Calculated properties

(0001) Sr2NBr surface [R-3m], terminated by a half layer of Br, with Sr beneath / DFT (r2SCAN) / surface energy σ 0.53 J m⁻²